Calculated properties

Within r²SCAN, substitutional Li on the Pt site in PtTe (space group P6_3/mmc) (1 of 16 replaced) is found to have a substitution energy E_sub of -1.47 eV.
Within r2SCAN+D3(BJ), substitutional Ir on the Pd site in beta-CuPd (1 of 16 replaced) is found to have a substitution energy E_sub of 1.19 eV.
Within rVV10, substitutional vanadium on the Pt site (next to 6 Se) in PtSeTe (space group C2/m) (1 of 12 replaced) is found to have a substitution energy E_sub of -0.43 eV.
Within TM, substitutional Si on the C site (site 3 of 3) in C5Hf4Ti4 (space group R3m) (1 of 10 replaced) (remark: doubtful: it includes the strain energy of another functional's geometry) is found to have a substitution energy E_sub of 2.06 eV.
Substitutional Fe on the Rh site (next to 2 Cu, 6 Mg and 6 Rh) in CuMg5Rh6 (space group C2/m) (1 of 12 replaced) was studied in PBEsol, where its substitution energy E_sub equals 0.74 eV.
Substitutional Ge on the As site (site 1 of 3) in ordered Ga0.8Al0.2As (space group I-4m2) (1 of 15 replaced) was studied in PBEsol, where its substitution energy E_sub equals 1.47 eV.
Substitutional Ru on the Mg site in magnesium metasilicate post-perovskite (space group Cmcm) (1 of 12 replaced) was studied in SevenNet-0+D3(BJ) (machine-learned potential) (remark: doubtful), where its substitution energy E_sub equals 5.78 eV.
Substitutional Ga on the Zn site (next to 6 Ag and 2 Au) in Ag5AuZn6 (space group Cmmm) (1 of 18 replaced) was studied in SG4 (remark: doubtful: it includes the strain energy of another functional's geometry), where its substitution energy E_sub equals 0.09 eV.
Substitutional Br on the O site (site 3 of 3) in distrontium stannate (Sr2SnO4) (space group P4_2/ncm) (1 of 16 replaced) was studied in r²SCAN, where its substitution energy E_sub equals 4.25 eV.
Within r²SCAN, substitutional H on the F site in a sheet of uranyl difluoride (UO2F2) (1 of 14 replaced) is found to have a substitution energy E_sub of 4.67 eV.
Substitutional Cs on the Ba site in AuBa2Sr (space group P4/mmm) (1 of 16 replaced) was studied in MACE-MPA-0 (machine-learned potential), where its substitution energy E_sub equals 0.80 eV.
Within PET-MAD-S 1.6 (machine-learned potential), substitutional Al on the Ga site in GaHf2Mn3 (space group P6_3/mmc) (1 of 6 replaced) is found to have a substitution energy E_sub of 0.00 eV.